Simulation summary

## As4 W5, (110)-oriented film, ca. 14 Å thick, outermost arsenic exchanged for bismuth
rVV10 results
DOS within ~0.2 eV of EF: 0.572 states/eV per atom

## Pt2 Sc3, (101̄0)-oriented film, approximately 12 Å thick
vdW-DF3-opt2 results
DOS within ~0.2 eV of EF: 0.826 states/eV per atom

## Hf2PtSi2 [P4/mbm], (100) surface, 9.5 Å film
DFT-HSE06 results
DOS within ~0.2 eV of EF: 0.286 states/eV per atom

## Ru3 Sc1 Ti2 [P4/mmm, No. 123], (110) surface, 8.7 Å thick film
DFT-HSE06 results
remark: doubtful
DOS within ~0.2 eV of EF: 0.491 states/eV per atom

## P1 Se1 Ti1, (001)-oriented film, approximately 12 Å thick, indexed in the unit cell of the ordered structure
LDA (VWN) results
DOS within ~0.2 eV of EF: 0.451 states/eV per atom

## Ag4 Au5 Pt1 [P4/mmm, No. 123], (101) surface, 11.3 Å thick film
DFT-HSE06 results
remark: doubtful
DOS within ~0.2 eV of EF: 0.302 states/eV per atom

## Cu2 Ga1 Ti1 [Fm3̄m, No. 225]
mBEEF results
DOS within ~0.2 eV of EF: 0.389 states/eV per atom
⟨vF⟩: 5.414 10⁵ m/s

## Hg1 Pt1 [P4/mmm, No. 123], (110) surface, 12.6 Å thick film
DFT-PBEsol results
remark: doubtful
DOS within ~0.2 eV of EF: 0.363 states/eV per atom

## Co1 Cr5 [Cmmm, No. 65], (100) surface, 7.9 Å thick film
DFT-PBEsol results
remark: doubtful
DOS within ~0.2 eV of EF: 1.154 states/eV per atom
degree of spin polarisation around EF: 13.59 %
maximum atom-resolved spin moment: 1.613 μB

## C4 Hf1 Mo1 Nb2 [C2/m, No. 12], (010) surface, 6.3 Å thick film
optB88-vdW results
DOS within ~0.2 eV of EF: 0.443 states/eV per atom

## Al1 Au2 Ca2, (100)-oriented film, ~15 Å thick, indexed on the ordered crystal's axes, outermost Au replaced by Hg
DFT-PBEsol results
DOS within ~0.2 eV of EF: 0.606 states/eV per atom

## Si1 Ta1 V1 [P4/nmm, No. 129], (100) surface, 12.3 Å thick film
MS0 results
DOS within ~0.2 eV of EF: 0.643 states/eV per atom

## Au2Cu3 [R-3m], (0001) surface, 14.3 Å film
DFT-r2SCAN results
DOS within ~0.2 eV of EF: 0.302 states/eV per atom

## CaAg2Zn2 [I4/mmm], (100) surface, 8.2 Å film
DFT-HSE06 results
remark: doubtful
DOS within ~0.2 eV of EF: 0.402 states/eV per atom

## Au1 Ca6 Pt5 [Immm, No. 71], (001) surface, 22.0 Å thick film
optPBE-vdW results
DOS within ~0.2 eV of EF: 0.201 states/eV per atom

## Cu3 Ti1 [P6₃/mmc, No. 194], (101̄0) surface, 9.2 Å thick film
DFT-PBEsol results
DOS within ~0.2 eV of EF: 0.705 states/eV per atom

## Ag1 Pt2 Zn2 [P4/mbm, No. 127]
rev-vdW-DF2 results
DOS within ~0.2 eV of EF: 0.264 states/eV per atom

## Al1 O4 Sr2 [I4/mmm, No. 139], (001) surface, 12.4 Å thick film
DFT-r2SCAN results
DOS within ~0.2 eV of EF: 1.067 states/eV per atom

## ScZrSnC [P-6m2], (11-20) surface, 8.3 Å film
r2SCAN+D3(BJ)-ATM results
DOS within ~0.2 eV of EF: 0.568 states/eV per atom

## Mg5 Sc3 [I4/mmm, No. 139]
DFT-r2SCAN results
DOS within ~0.2 eV of EF: 0.827 states/eV per atom

## Ge4 Ir2 La1 Sr1 [Amm2, No. 38], (010) surface, 11.0 Å thick film
DFT-PBEsol results
DOS within ~0.2 eV of EF: 0.581 states/eV per atom

## Heusler TiPd₂Al [Fm3̄m, No. 225], (110) surface, 6.6 Å thick film
DFT-PBEsol results
remark: doubtful
DOS within ~0.2 eV of EF: 0.649 states/eV per atom

## HfZrMo, (100) film, about 8 Å thick, with Nb for the outermost Zr
DFT-HSE06 results
DOS within ~0.2 eV of EF: 0.815 states/eV per atom

## Al4 Cu2 Ti1 [R3m, No. 160], (112̄0) surface, 4.2 Å thick film
DFT-r2SCAN results
DOS within ~0.2 eV of EF: 0.629 states/eV per atom